Calculated properties

formula; symmetry; system; method; result
In₂CuAuNi₂; P6̄m2; -; TM; near-Fermi-level density of states (DOS, window half-width ≈ 0.2 eV) 0.514 states/eV per atom
MnCr₂ZrO₈; Cm; -; HSE03; magnetic moment 0.6 μB/atom
TiSrBaS₄; I4mm; -; DFT-HSE06; theoretical E_gap 0.5 eV
Mn₂Ti; Fd3̄m; parallel (FM) spin order; WC; "near-Fermi-level density of states (DOS, window half-width ≈ 0.2 eV) 1.314 states/eV per atom; electron spin polarization in an energy window around E_F 10.51 %; highest spin moment of any atom 0.465 μ_B"
AlInB₂N₄; I4̄2m; -; DFT-PBEsol; Debye characteristic temperature from elastic data 841.4 K
Sn₃GeTe₄; P2/c; -; SCAN+rVV10; "absorption edge at α = 10 μm⁻¹ 0.594 eV; reflectance R at λ = 589 nm 74.68 %; refractive index n (λ = 589 nm) 2.971; 589 nm extinction coefficient 5.583; refractive index n (λ = 193 nm) 1.588; 193 nm extinction coefficient 1.788"
tetradymite-type Sb2SeTe2; R-3m; -; vdW-DF3-opt2; ΔH_f -0.2 eV atom⁻¹
Ni₄Pt₃Co; Imm2; +2% (100) biaxial strain, out-of-plane dimension fixed; HISS; "near-Fermi-level density of states (DOS, window half-width ≈ 0.2 eV) 0.250 states/eV per atom; electron spin polarization in an energy window around E_F -28.49 %; highest spin moment of any atom 2.432 μ_B"
CoAl2; Fm-3m; -; DFT (LDA); compression modulus 133 GPa
TiHf₃O₂; C2/m; -; DFT-r2SCAN; ΔH_f -1.9 eV atom⁻¹
Pt₂SnSe₆; C2/m; uniaxial strain ε = +0.5% along [010]; DFT (LDA); m_e* 0.37 m_0
SnMg2F6; P-62m; -; GLLB-SC; theoretical E_gap 6.5 eV